DFT results

## TaIr$_{3}$Al$_{2}$ (P4/mmm, tetragonal), neutral Ir monovacancy (13-fold site), pure-element reservoirs, 24-atom supercell
MACE-MPA-0 (machine-learned potential) results
E$_{form}$: 2.73 eV